| compound | method | remark | result |
|---|---|---|---|
| yttrium silicon boron aluminum oxide glass (Si/(Y+Si+B+Al) = 0.3, B/(Y+Si+B+Al) = 0.2, Al/(Y+Si+B+Al) = 0.15) | r²SCAN with HSE06's shift | a learned potential made the glass | theoretical E_Tauc 6.30 eV; index of refraction at 633 nm 1.718 |
| calcium silicon aluminum oxide glass (Si/(Ca+Si+Al) = 0.32, Al/(Ca+Si+Al) = 0.3) | r²SCAN with HSE06's shift | a learned potential made the glass | theoretical E_Tauc 6.10 eV; index of refraction at 633 nm 1.640 |
| Ge–Si–Sb–S glass (50 at.% Ge, 11 at.% Si, 9 at.% Sb and 30 at.% S) | r²SCAN with HSE06's shift | a learned potential made the glass; this method failed a lab check: Tauc gap, between like materials | theoretical E_Tauc 0.748 eV |
| tantalum zirconium titanium oxide glass (Zr/(Ta+Zr+Ti) = 0.4, Ti/(Ta+Zr+Ti) = 0.2) | r²SCAN with HSE06's shift | a learned potential made the glass | theoretical E_Tauc 4.54 eV; index of refraction at 633 nm 2.212 |
| amorphous La92Ba8 oxide | r²SCAN with HSE06's shift | a learned potential made the glass | theoretical E_Tauc 4.77 eV; index of refraction at 633 nm 2.051 |
| SiBAlYON glass (27.9 at.% Si, 5.1 at.% B, 3.1 at.% Al, 3.1 at.% Y, 36.4 at.% O and 24.3 at.% N) | r²SCAN with HSE06's shift | a learned potential made the glass | theoretical E_Tauc 4.98 eV; index of refraction at 633 nm 1.733 |
| SiLaZrON glass (19 at.% Si, 15.2 at.% La, 3.8 at.% Zr, 49.7 at.% O and 12.4 at.% N) | r²SCAN with HSE06's shift | a learned potential made the glass | theoretical E_Tauc 4.24 eV; index of refraction at 633 nm 1.934 |
| LaZrON glass (22.6 at.% La, 15 at.% Zr, 59.3 at.% O and 3.1 at.% N) | r²SCAN with HSE06's shift | a learned potential made the glass | theoretical E_Tauc 4.30 eV; index of refraction at 633 nm 2.134 |
| amorphous Sb40S32Te28 | r²SCAN with HSE06's shift | a learned potential made the glass; this method failed a lab check: Tauc gap, between like materials | theoretical E_Tauc 0.978 eV |
| amorphous Sb55As12S17Se16 | r²SCAN with HSE06's shift | a learned potential made the glass; this method failed a lab check: Tauc gap, between like materials | theoretical E_Tauc 0.457 eV |
| Ge–Te–S glass (25 at.% Ge, 60 at.% Te and 15 at.% S) | r²SCAN with HSE06's shift | a learned potential made the glass; this method failed a lab check: Tauc gap, between like materials | theoretical E_Tauc 0.770 eV |
| amorphous Zn67W20In7Ge6 oxide | r²SCAN with HSE06's shift | a learned potential made the glass | theoretical E_Tauc 3.43 eV; index of refraction at 633 nm 1.986 |
| zinc germanium tungsten indium oxide glass (Ge/(Zn+Ge+W+In) = 0.3, W/(Zn+Ge+W+In) = 0.18, In/(Zn+Ge+W+In) = 0.11) | r²SCAN with HSE06's shift | a learned potential made the glass | theoretical E_Tauc 3.91 eV; index of refraction at 633 nm 1.911 |
| Ge–Sb–Te–Se glass (16 at.% Ge, 9 at.% Sb, 16 at.% Te and 59 at.% Se) | r²SCAN with HSE06's shift | a learned potential made the glass; this method failed a lab check: Tauc gap, between like materials | theoretical E_Tauc 1.33 eV |
| LaZrON glass (29.3 at.% La, 9.8 at.% Zr, 56.1 at.% O and 4.9 at.% N) | r²SCAN with HSE06's shift | a learned potential made the glass | theoretical E_Tauc 3.74 eV; index of refraction at 633 nm 2.143 |
| hafnium titanium lanthanum barium oxide glass (Ti/(Hf+Ti+La+Ba) = 0.22, La/(Hf+Ti+La+Ba) = 0.2, Ba/(Hf+Ti+La+Ba) = 0.1) | r²SCAN with HSE06's shift | a learned potential made the glass | theoretical E_Tauc 4.63 eV; index of refraction at 633 nm 2.071 |